First-principles data

When interstitial O in w-aluminum nitride (charge -1, spin 1/2, about Cs symmetry, nucleus: Al with 4 N at 1.84 to 1.89 Å, 3.68 Å from the atom with the most spin, mean of 2 alike) is calculated with DD-PBE0 on HSE06 geometries (remark: this charge is never the stable one; the isotropic part lacks core polarization), the isotropic hyperfine parameter a for ²⁷Al is 1.59 MHz and the ²⁷Al anisotropic hyperfine constant b (A∥ = a + 2b) is 1.05 MHz.
When Mg on Al's site next to interstitial H in α-Al2O3 (R-3c) (charge -1, spin 1/2, about C3 symmetry, nucleus: Al with 6 O at 1.83 to 2.02 Å, 3.65 Å from the atom with the most spin, mean of 3 alike) is calculated with DFT-HSE06 (remark: this charge is never the stable one; the isotropic part lacks core polarization), the isotropic hyperfine parameter a for ²⁷Al is 2.83 MHz and the ²⁷Al anisotropic hyperfine constant b (A∥ = a + 2b) is 0.52 MHz.